First-principles data

Calculations on Rb3LuBr4Cl2 (space group P-1) with hybrid DFT (HSE06) yield an energy of mixing ΔE_mix (reference states: Rb3LuCl6 and Rb3LuBr6, both in space group R-3) of -5.581 meV per atom.